DFT results

According to DFT-r2SCAN, Zr₂NbRu₅Si₂ (P4/mbm, #127) has an average Bader volume of Zr of 13.2 Å^3, an average Bader volume of Nb of 13.4 Å^3, an average Bader volume of Ru of 18.8 Å^3 and an average Bader volume of Si of 10.2 Å^3.
According to r²SCAN+rVV10, Ge₂Te₃ (R3̄m, #166) has an average Bader volume of Ge of 18.3 Å^3 and an average Bader volume of Te of 33.7 Å^3.
According to r²SCAN+rVV10, Ta2Te (P4/nmm) has an average Bader volume of Ta of 17.2 Å^3 and an average Bader volume of Te of 30.2 Å^3.
According to r²SCAN+rVV10, Rb₂MnAlSe₄ (Fddd, #70) has an average Bader volume of Rb of 29.5 Å^3, an average Bader volume of Mn of 13.8 Å^3, an average Bader volume of Al of 6.0 Å^3 and an average Bader volume of Se of 41.0 Å^3.
According to DFT-r2SCAN, LaZn₂Sn₂ (Cmcm, #63) has an average Bader volume of La of 23.4 Å^3, an average Bader volume of Zn of 16.6 Å^3 and an average Bader volume of Sn of 30.4 Å^3.
According to r²SCAN+rVV10, Al2GeBr8 (C2/m) has an average Bader volume of Al of 5.3 Å^3, an average Bader volume of Ge of 17.9 Å^3 and an average Bader volume of Br of 39.6 Å^3.
According to DFT-r2SCAN, La₂Au₁₂Al₇ (P6̄, #174) has an average Bader volume of La of 21.5 Å^3, an average Bader volume of Au of 24.9 Å^3 and an average Bader volume of Al of 7.4 Å^3.
At the DFT-r2SCAN level, smithite (AgAsS2) (C2/c) shows an average Bader volume of Ag of 20.6 Å^3, an average Bader volume of As of 18.7 Å^3 and an average Bader volume of S of 23.3 Å^3.
At the DFT-r2SCAN level, PuS (R3̄m, #166) shows an average Bader volume of Pu of 20.8 Å^3 and an average Bader volume of S of 23.5 Å^3.
At the DFT-r2SCAN level, Li₂Pd₃B (P4₃32, #212) shows an average Bader volume of Li of 3.5 Å^3, an average Bader volume of Pd of 21.1 Å^3 and an average Bader volume of B of 7.4 Å^3.
According to DFT-r2SCAN, NdEr₃S₆ (P2₁/m, #11) has an average Bader volume of Nd of 18.7 Å^3, an average Bader volume of Er of 14.8 Å^3 and an average Bader volume of S of 28.1 Å^3.
At the r²SCAN+rVV10 level, CsIn₄Cl₅ (C2/m, #12) shows an average Bader volume of Cs of 39.0 Å^3, an average Bader volume of In of 31.4 Å^3 and an average Bader volume of Cl of 33.6 Å^3.
At the DFT-r2SCAN level, K₅CmMo₄O₁₆ (P2/m, #10) shows an average Bader volume of K of 19.5 Å^3, a ⟨V_Bader⟩(Cm) of 18.1 Å^3, an average Bader volume of Mo of 10.8 Å^3 and an average Bader volume of O of 17.4 Å^3.
At the DFT-r2SCAN level, CaPdAs (P63/mmc) shows an average Bader volume of Ca of 13.9 Å^3, an average Bader volume of Pd of 23.9 Å^3 and an average Bader volume of As of 26.3 Å^3.
At the DFT-r2SCAN level, PtIn₆Si₂O₉ (Fm3̄m, #225) shows an average Bader volume of Pt of 26.0 Å^3, an average Bader volume of In of 15.8 Å^3, an average Bader volume of Si of 2.8 Å^3 and an average Bader volume of O of 13.4 Å^3.
According to DFT-r2SCAN, YFeSb2 (P4/nmm) has an average Bader volume of Y of 16.3 Å^3, an average Bader volume of Fe of 15.4 Å^3 and an average Bader volume of Sb of 30.3 Å^3.
According to DFT-r2SCAN, Ti₄FeIr₅ (P4/mmm, #123) has an average Bader volume of Ti of 8.8 Å^3, an average Bader volume of Fe of 10.1 Å^3 and an average Bader volume of Ir of 20.3 Å^3.
According to DFT-r2SCAN, Ca₂Ni₃AlP₄ (P4̄m2, #115) has an average Bader volume of Ca of 12.3 Å^3, an average Bader volume of Ni of 12.9 Å^3, an average Bader volume of Al of 5.9 Å^3 and an average Bader volume of P of 20.2 Å^3.
According to DFT-r2SCAN, CuMn₂Se₂S₂ (F4̄3m, #216) has an average Bader volume of Cu of 14.3 Å^3, an average Bader volume of Mn of 10.2 Å^3, an average Bader volume of Se of 25.2 Å^3 and an average Bader volume of S of 23.4 Å^3.
According to DFT-r2SCAN, Hf₂RhGa₂ (P4/mbm, #127) has an average Bader volume of Hf of 14.8 Å^3, an average Bader volume of Rh of 21.9 Å^3 and an average Bader volume of Ga of 17.1 Å^3.
According to DFT-r2SCAN, Ca₂Pt₃O₈ (R3̄m, #166) has an average Bader volume of Ca of 12.6 Å^3, an average Bader volume of Pt of 13.5 Å^3 and an average Bader volume of O of 13.3 Å^3.
At the DFT-r2SCAN level, Cs2HfTe3O12 (R-3m) shows an average Bader volume of Cs of 34.8 Å^3, an average Bader volume of Hf of 9.8 Å^3, an average Bader volume of Te of 8.4 Å^3 and an average Bader volume of O of 14.3 Å^3.
At the DFT-r2SCAN level, Ta₅NbIr₂ (P4̄m2, #115) shows an average Bader volume of Ta of 15.0 Å^3, an average Bader volume of Nb of 14.3 Å^3 and an average Bader volume of Ir of 23.3 Å^3.
According to DFT-r2SCAN, Lu₃Cu₄Ge₄ (Immm, #71) has an average Bader volume of Lu of 14.5 Å^3, an average Bader volume of Cu of 14.1 Å^3 and an average Bader volume of Ge of 20.8 Å^3.